{"formula": "low-density amorphous structure of InGaZnO4 at 5.24 grams per cubic centimetre", "case": "Ga atom (neighbours O at 1.80, 1.86 and 1.87 Å; nearest metal Zn at 2.66 Å; 2.66 Å from the defect) with the most spin in its sphere at an O vacancy holding one H (charge 0; as H on metal; the missing O was bonded to 2 In and 2 Zn; nearest metals In at 2.0 Å, Zn at 2.2 Å, Zn at 2.2 Å, In at 2.2 Å and Ga at 2.7 Å)", "xc": "HSE06 on r2SCAN geometries", "remark": "a learned potential made the glass; it may ionize in a larger cell; this form is never the stable one in HSE06", "s-orbital spin population in the atom's PAW sphere [electrons]": 0.084, "p-projected spin density integrated over the atomic PAW sphere [electrons]": 0.100, "on-site d spin population (PAW sphere) [electrons]": 0.018}
{"formula": "non-crystalline In–Ga–Zn oxide with [In]:[Ga]:[Zn] = 2:3:1", "case": "In atom (neighbours O at 2.08, 2.09, 2.10 and 2.18 Å; nearest metal Ga at 2.96 Å; 1.67 Å from the defect) with the most spin in its sphere at an O vacancy with one H 4.0 Å away (charge 0; as H on metal; the missing O was bonded to 2 In and 2 Ga; the metals nearest to the vacant site are In at 1.7 Å, Zn at 1.8 Å, Ga at 2.2 Å, Ga at 3.2 Å and Ga at 3.6 Å)", "xc": "HSE06 on r2SCAN geometries", "remark": "a learned potential made the glass; it may ionize in a larger cell; this form is never the stable one in HSE06", "s-orbital spin population in the atom's PAW sphere [electrons]": 0.066, "p-projected spin density integrated over the atomic PAW sphere [electrons]": 0.061, "on-site d spin population (PAW sphere) [electrons]": 0.020}